DFT results

formula; space group; system; theory; isotropic part of the ¹⁷O hyperfine tensor [MHz]; axial component of the ¹⁷O hyperfine tensor, (A∥ − A_iso)/2 [MHz]; ¹⁷O quadrupole coupling constant [MHz]; integrated spin magnetization in the atom's Voronoi volume [electrons]
monoclinic HfO2; P21/c; Tc on Hf's site, charge -1, spin 1, about C1 symmetry, nucleus: O with 3 Hf at 2.12 to 2.23 Å and 1 Tc at 2.23 Å, 2.23 Å from the atom with the most spin; DD-PBE0 on HSE06 geometries; -6.57; -1.92; -1.36; 0.028